Calculated properties

| Crystal | Case | Functional | Remark | Result |
|---|---|---|---|---|
| thermal ALD process for MoSi2 with MoI4 as the first precursor and SiH3Cl as the second reactant on Si-terminated tetragonal MoSi2(112) | doses: 10 Pa for 2 s then 100 Pa for 10 s, with 5 s purges | a mean-field microkinetic model on optB88-vdW//rev-vdW-DF2 (worse than guessing on published processes) | this model missed its lab check; growth from the precursor alone may be false; some by-products' volatility is assumed; unlimited, CVD-like growth from an endless supply of gas, off the film's composition, with solid MoI2 favoured; the amount may depend on the film's assumed reach; the cycles swing, perhaps falsely, and their mean is taken | net Mo deposition per ALD cycle at 400 °C 8.0 atoms/nm²; net Si deposition per ALD cycle at 400 °C 2.3 atoms/nm² |
| thermal ALD of Mo on Mo(321) from MoOCl4, then B2H6 | doses: 10 Pa for 2 s then 100 Pa for 10 s, with 5 s purges | a mean-field microkinetic model on optB88-vdW//rev-vdW-DF2 (worse than guessing on published processes) | this model missed its lab check; every site acts as a step edge in the model; saturation is unsure, as dense layers rebuild the surface; no growth of Mo, with solid B6O favoured; that may be false, as this functional puts deposition too far uphill | net Mo deposition per ALD cycle at 200 °C 0.00 atoms/nm²; net Mo deposition per ALD cycle at 300 °C 0.00 atoms/nm² |
| MoCl4/SiH3CH3 thermal ALD of Mo3Si (MoCl4 dosed first) on Si-terminated Mo3Si(110) | doses: 10 Pa for 2 s then 100 Pa for 10 s, with 5 s purges | a mean-field microkinetic model on rev-vdW-DF2 (worse than guessing on published processes) | this model missed its lab check; saturation is unsure, as dense layers rebuild the surface; no growth of Mo3Si, with solid C favoured; that may be false, as this functional puts deposition too far uphill; not yet steady | net Mo deposition per ALD cycle at 200 °C 0.00 atoms/nm²; net Si deposition per ALD cycle at 200 °C 0.041 atoms/nm² |